Calculated properties

| crystal | symmetry | system | measured | theory | remark | result |
|---|---|---|---|---|---|---|
| Fe3RhTa4 | P4/mmm | - | - | r2SCAN | - | elastic constant C13 174.6 GPa; elastic constant C33 315.9 GPa; elastic constant C44 65.87 GPa; largest spin moment on one atom 1.918 μB; Poisson's ratio (Hill average) 0.363; longitudinal speed of sound in a polycrystal 4.713 km/s |
| IrTa2 | I4/mmm | - | - | r2SCAN | - | elastic constant C13 202.5 GPa; elastic constant C33 398.8 GPa; elastic constant C44 66.16 GPa; Poisson's ratio (Hill average) 0.414; longitudinal speed of sound in a polycrystal 4.175 km/s; transverse speed of sound in a polycrystal 1.598 km/s |
| I2SeSr2 | R-3m | - | - | LDA | - | elastic constant C13 15.75 GPa; elastic constant C33 35.01 GPa; elastic constant C44 12.21 GPa; Poisson's ratio (Hill average) 0.274 |
| Fe9Co2Pt | P4/mmm | - | - | r2SCAN | - | elastic constant C13 150.0 GPa; elastic constant C33 294.2 GPa; elastic constant C44 129.8 GPa; largest spin moment on one atom 3.018 μB; orbital moment of the most magnetic element 0.061 μB; Poisson's ratio (Hill average) 0.286 |
| δ-AuSn | - | - | Poisson's ratio 0.3 (δ, bulk specimen, resonance) | HSE06 | - | elastic constant C13 55.75 GPa; elastic constant C33 158.8 GPa; elastic constant C44 26.48 GPa; Poisson's ratio (Hill average) 0.377; longitudinal speed of sound in a polycrystal 3.132 km/s; transverse speed of sound in a polycrystal 1.392 km/s |
| NiAs-type PtSn | P63/mmc | - | - | PBEsol | - | elastic constant C13 96.26 GPa; elastic constant C33 307.1 GPa; elastic constant C44 64.66 GPa; Poisson's ratio (Hill average) 0.354; longitudinal speed of sound in a polycrystal 4.029 km/s; transverse speed of sound in a polycrystal 1.915 km/s |
| AsPd2Te | P-6m2 | - | - | r2SCAN | - | elastic constant C13 94.60 GPa; elastic constant C33 155.6 GPa; elastic constant C44 20.77 GPa; Poisson's ratio (Hill average) 0.413; longitudinal speed of sound in a polycrystal 4.079 km/s; transverse speed of sound in a polycrystal 1.568 km/s |
| hcp aluminum | P63/mmc | - | Al (Fm-3m): longitudinal speed of sound 6300 m/s (typical value), transverse speed of sound 3.111 km/s (298 K, quasi-isotropic); Al (fcc, Fm-3m): Poisson's ratio 0.33 | LDA | - | elastic constant C13 58.49 GPa; elastic constant C33 126.8 GPa; elastic constant C44 15.91 GPa; Poisson's ratio (Hill average) 0.362; longitudinal speed of sound in a polycrystal 6.482 km/s; transverse speed of sound in a polycrystal 3.018 km/s |
| KGaS2 | I-42d | - | - | PBEsol | - | elastic constant C13 23.43 GPa; elastic constant C33 27.80 GPa; elastic constant C44 17.16 GPa; Poisson's ratio (Hill average) 0.348; longitudinal speed of sound in a polycrystal 4.020 km/s; transverse speed of sound in a polycrystal 1.938 km/s |
| AgCaCoSi2 | I-4m2 | lattice parameters set to CaCoCuSi2 values | - | PBEsol | - | elastic constant C13 132.8 GPa; elastic constant C33 252.5 GPa; elastic constant C44 76.13 GPa; largest spin moment on one atom 0.329 μB; Poisson's ratio (Hill average) 0.328; longitudinal speed of sound in a polycrystal 6.378 km/s |
| Co2Lu3Zn | P4/mmm | - | - | PBEsol | - | elastic constant C13 61.05 GPa; elastic constant C33 151.3 GPa; elastic constant C44 51.00 GPa; largest spin moment on one atom 0.474 μB; Poisson's ratio (Hill average) 0.267; longitudinal speed of sound in a polycrystal 3.857 km/s |
| Al4CuMnNi2 | P4/mmm | - | - | PBEsol | - | elastic constant C13 126.2 GPa; elastic constant C33 173.4 GPa; elastic constant C44 111.2 GPa; largest spin moment on one atom 2.335 μB; Poisson's ratio (Hill average) 0.288; longitudinal speed of sound in a polycrystal 6.477 km/s |
| BaNbP2 | R-3m | - | - | HSE06 | - | elastic constant C13 63.96 GPa; elastic constant C33 182.9 GPa; elastic constant C44 79.89 GPa; Poisson's ratio (Hill average) 0.249; longitudinal speed of sound in a polycrystal 5.423 km/s; transverse speed of sound in a polycrystal 3.135 km/s |
| AlCdPS | R3m | - | - | PBEsol | - | elastic constant C13 47.34 GPa; elastic constant C33 140.5 GPa; elastic constant C44 26.28 GPa; Poisson's ratio (Hill average) 0.318; longitudinal speed of sound in a polycrystal 5.510 km/s; transverse speed of sound in a polycrystal 2.846 km/s |
| TaRh | P4/mmm | - | - | r2SCAN | - | elastic constant C13 188.7 GPa; elastic constant C33 417.6 GPa; elastic constant C44 112.9 GPa; Poisson's ratio (Hill average) 0.349; longitudinal speed of sound in a polycrystal 4.976 km/s; transverse speed of sound in a polycrystal 2.397 km/s |
| RuTi2 | P-3m1 | - | - | PBEsol | - | elastic constant C13 150.2 GPa; elastic constant C33 222.3 GPa; elastic constant C44 81.95 GPa; largest spin moment on one atom 0.725 μB; Poisson's ratio (Hill average) 0.346; longitudinal speed of sound in a polycrystal 5.982 km/s |
| CrRh9V2 | P4/mmm | lattice parameters set to V2CrCo9 values | - | r2SCAN | - | elastic constant C13 648.0 GPa; elastic constant C33 1107 GPa; elastic constant C44 473.1 GPa; largest spin moment on one atom 1.541 μB; Poisson's ratio (Hill average) 0.307; longitudinal speed of sound in a polycrystal 9.409 km/s |
| In3O6Sc | R-3 | lattice parameters set to Y3ScO6 values | - | PBEsol | - | elastic constant C13 77.32 GPa; elastic constant C33 148.7 GPa; elastic constant C44 61.17 GPa; Poisson's ratio (Hill average) 0.295; longitudinal speed of sound in a polycrystal 5.563 km/s; transverse speed of sound in a polycrystal 2.997 km/s |
| AgCa2LiP2 | P-6m2 | - | - | r2SCAN | - | elastic constant C13 27.79 GPa; elastic constant C33 82.75 GPa; elastic constant C44 37.18 GPa; Poisson's ratio (Hill average) 0.230; longitudinal speed of sound in a polycrystal 5.719 km/s; transverse speed of sound in a polycrystal 3.388 km/s |
| Ta2Re | I4/mmm | on the lattice of Ta2Cr | - | HSE12 | - | elastic constant C13 220.4 GPa; elastic constant C33 503.7 GPa; elastic constant C44 179.9 GPa; Poisson's ratio (Hill average) 0.277; longitudinal speed of sound in a polycrystal 5.453 km/s; transverse speed of sound in a polycrystal 3.030 km/s |
| Mg2ScTaO6 | R3 | - | - | r2SCAN | - | elastic constant C13 103.1 GPa; elastic constant C33 283.8 GPa; elastic constant C44 96.06 GPa; Poisson's ratio (Hill average) 0.270; longitudinal speed of sound in a polycrystal 7.354 km/s; transverse speed of sound in a polycrystal 4.131 km/s |
| Al2CoCuRh2Ti2 | P-4m2 | - | - | r2SCAN | - | elastic constant C13 149.2 GPa; elastic constant C33 248.9 GPa; elastic constant C44 110.4 GPa; largest spin moment on one atom 1.421 μB; orbital moment of the most magnetic element 0.034 μB; Poisson's ratio (Hill average) 0.306 |
| Ca2O4V | I4/mmm | - | - | PBEsol | - | elastic constant C13 108.5 GPa; elastic constant C33 261.0 GPa; elastic constant C44 84.95 GPa; largest spin moment on one atom 0.581 μB; Poisson's ratio (Hill average) 0.273; longitudinal speed of sound in a polycrystal 8.353 km/s |
| Cr7Ga | I4/mmm | - | - | r2SCAN | doubtful | elastic constant C13 43.42 GPa; elastic constant C33 246.1 GPa; elastic constant C44 126.8 GPa; largest spin moment on one atom 2.793 μB; Poisson's ratio (Hill average) 0.115; longitudinal speed of sound in a polycrystal 6.319 km/s |